orthorhombic TiFeSi (Amm2)
functional: r2SCAN
nearest neighbours (Fe–Si): 2.33 Å
nearest neighbours (Ti–Si): 2.56 Å

ThMgIr2H6 (R-3m)
functional: r2SCAN
nearest neighbours (Ir–H): 1.64 Å
nearest neighbours (Mg–H): 2.09 Å
nearest neighbours (Th–H): 2.50 Å

YIrC2 (Amm2)
functional: r2SCAN
nearest neighbours (C–C): 1.36 Å
nearest neighbours (Ir–C): 2.06 Å
nearest neighbours (Y–C): 2.70 Å

rhombohedral PuHCl$_{2}$ (R3m)
functional: r2SCAN+rVV10
nearest neighbours (Pu–H): 2.23 Å
nearest neighbours (H–Cl): 2.84 Å
nearest neighbours (Pu–Cl): 2.85 Å